Simulation summary

Formula, System, Functional, Remark, Result
vacuum-separated HfO2 (111) slab containing 5 cation planes and constructed from the non-centrosymmetric orthorhombic structure (space group Pca2_1), "c is the polar axis, 3 O exchanged for 2 N, 1× per 45 Å² on each surface", one-shot HSE06 on r²SCAN+rVV10 orbitals and geometries, not checked against measurements; the k-mesh can miss a band edge, "bulk-referenced electron affinity (positive polarization face) 1.45 eV; χ (bulk CBM, P⁻ surface) 2.21 eV"
unsupported (100) nanosheet comprising 6 cationic layers of m-ZrO2 (P21/c), "ε∥ = +1.5% (biaxial), no surface passivation", r²SCAN+rVV10, not checked against measurements; the k-mesh can miss a band edge, electron affinity measured from the bulk EC to the mean of the two surface vacuum levels 3.74 eV